DFT results

HfRuN (Pm) (lattice parameters set to HfZrN values) was studied in r2SCAN (remark: doubtful: a control may not isolate what it is meant to, or may not be quite as described), where its DOS within ~0.4 eV of EF equals 0.528 states/eV per atom.